With TASK on r2SCAN geometries, we obtain for Ge:Ga (Fd-3m, [Ga] = 3.4×10²⁰ cm⁻³, 0.781% of Ge sites) (neutral dopants on a regular lattice, r2SCAN cell of the dopant-free crystal, SOC off, L valley used for the CBM) (remark: not checked against measurements) an Ω_cell × rms hole–dopant matrix element Mkk′ for k and k′ 0.48 Å⁻¹ apart at 0.28 eV from the band edge of 50 eV Å³.
Calculations on the reaction OH* + aniline → NHPh* + H2O (surface group's replacement) on hydroxylated monoclinic ZrO2(-111), with 4.5 bridging OH per nm² (1.33 nm² cell) with transition-state theory on HSE06-D3(BJ)//r2SCAN+rVV10 (remark: not checked against measurements; the barrier may be largely the molecule's release from another site; the product isn't quite the equation's; the products lie above the transition state) yield a log10 k_ads→TS (k in s⁻¹) at 100 °C of 11.6, a log10 k_ads→TS (k in s⁻¹) at 200 °C of 11.8, a log10 k_ads→TS (k in s⁻¹) at 300 °C of 11.9 and a log10 k_ads→TS (k in s⁻¹) at 400 °C of 12.0.